Simulation summary

(Zn, Mo)-codoped t-ZrO₂ (P42/nmc) with dopants on 6.25% and 6.25% of cation sites, respectively, zero external stress, random alloy modelled by one Zr₂₈Zn₂Mo₂O₆₄ SQS
functional: r²SCAN+rVV10
remark: the tetragonal cell is distorted, and is tetragonal only on average
average effective coordination number of O: 3.1
mean interatomic distance from O to its bonded neighbors: 2.102 Å

monoclinic P21/c ZrO₂ co-doped with Si (3.12%) and Sn (3.12%) on the cation sublattice, zero external stress, random alloy modelled by one Zr₃₀SiSnO₆₄ SQS
functional: r²SCAN+rVV10
average effective coordination number of O: 3.2
mean interatomic distance from O to its bonded neighbors: 2.108 Å

lithium and aluminum co-doped zinc blende ZnO, 25 at.% Li and 25 at.% Al on the cation sublattice, zero external stress, random alloy modelled by one Zn₂₄Li₁₂Al₁₂O₄₈ SQS
functional: r²SCAN+rVV10
average effective coordination number of O: 3.6
mean interatomic distance from O to its bonded neighbors: 1.881 Å

rock salt ZnO with Li on 25% of the cation sites and In on 25% of the cation sites, stress-free, one quasi-random Zn24Li12In12O48 cell
functional: r²SCAN+rVV10
average effective coordination number of O: 5.8
mean interatomic distance from O to its bonded neighbors: 2.154 Å

tetragonal (P42/nmc) ZrO2 with Y on 6.25% of the cation sites and Mo on 3.12% of the cation sites, stress-free, one quasi-random Zr29Y2MoO64 cell
functional: r²SCAN+rVV10
average effective coordination number of O: 3.3
mean interatomic distance from O to its bonded neighbors: 2.141 Å

Sc-doped polar orthorhombic Hf₀.₅Zr₀.₅O₂ (Pca2₁) with Sc on 12.5% of cation sites and charge-compensating vacancies on 3.12% of O sites, in-plane lattice fixed to the polar phase's (111) plane at -2% biaxial strain, most stable orientation of this phase, one Hf₁₄Zr₁₄Sc₄O₆₂ special quasirandom structure
functional: r²SCAN+rVV10
remark: the best-oriented polar phase is strongly distorted
average effective coordination number of O: 3.5
mean interatomic distance from O to its bonded neighbors: 2.127 Å

Gd-doped polar orthorhombic Hf₀.₂₅Zr₀.₇₅O₂ (Pca2₁) with Gd on 6.25% of cation sites and charge-compensating vacancies on 1.56% of O sites, zero external stress, random alloy modelled by one Zr₂₃Hf₇Gd₂O₆₃ SQS
functional: r²SCAN+rVV10
average effective coordination number of O: 3.4
mean interatomic distance from O to its bonded neighbors: 2.145 Å

antipolar orthorhombic Pbca HfO₂ with cation fractions of 12.5% scandium and 6.25% tungsten, zero external stress, random alloy modelled by one Hf₂₆Sc₄W₂O₆₄ SQS
functional: r²SCAN+rVV10
average effective coordination number of O: 3.4
mean interatomic distance from O to its bonded neighbors: 2.114 Å

non-polar orthorhombic (Pbcn) HfO2 with Mg on 3.12% of the cation sites and W on 3.12% of the cation sites, stress-free, one quasi-random Hf30MgWO64 cell
functional: r²SCAN+rVV10
average effective coordination number of O: 2.9
mean interatomic distance from O to its bonded neighbors: 2.069 Å

tetragonal (P42/nmc) HfO2 with Si on 6.25% of the cation sites and Ti on 6.25% of the cation sites, stress-free, one quasi-random Hf28Si2Ti2O64 cell
functional: r²SCAN+rVV10
remark: the tetragonal cell is distorted, and is tetragonal only on average
average effective coordination number of O: 2.9
mean interatomic distance from O to its bonded neighbors: 2.052 Å

Sr-doped antipolar orthorhombic Pbca Hf₀.₅Zr₀.₅O₂ with 3.12% Sr on the cation sites and 1.56% charge-compensating O vacancies on the O sites, in-plane lattice fixed to the polar phase's (001) plane at -3% biaxial strain, most stable orientation of this phase, one Zr₁₆Hf₁₅SrO₆₃ special quasirandom structure
functional: r²SCAN+rVV10
average effective coordination number of O: 3.4
mean interatomic distance from O to its bonded neighbors: 2.130 Å

(La, V)-codoped t-HfO₂ (P42/nmc) with dopants on 9.38% and 9.38% of cation sites, respectively, zero external stress, random alloy modelled by one Hf₂₆La₃V₃O₆₄ SQS
functional: r²SCAN+rVV10
remark: the tetragonal cell is distorted, and is tetragonal only on average
average effective coordination number of O: 2.8
mean interatomic distance from O to its bonded neighbors: 2.068 Å